V2SeS3N6Cl4 (P1) by rev-vdW-DF2 -> excess enthalpy over a mechanical mixture of P-1 VS2N3Cl2 and P-1 VSe2N3Cl2 -2.591 meV/atom